Computed values

[hybrid DFT (HSE06)] cubic Y2O3 (Ia-3), N on O's site next to N on O's site, charge +3, spin 1/2, about C1 symmetry, nucleus: Y with 5 O at 2.15 to 2.31 Å and 1 N at 2.62 Å, 3.35 Å from the atom with the most spin (remark: the isotropic part lacks core polarization): ⁸⁹Y HFC principal value (smallest in magnitude) = -7.22 MHz, ⁸⁹Y hyperfine A-tensor eigenvalue of second-largest magnitude = -7.27 MHz, ⁸⁹Y HFC principal value (largest in magnitude) = -12.5 MHz